{"formula": "AlLaS3", "sg": "P21/c", "xc": "HSE", "calculated minimum direct band gap [eV]": 2.66, "calculated band-gap energy (incl. SOC) [eV]": 2.56}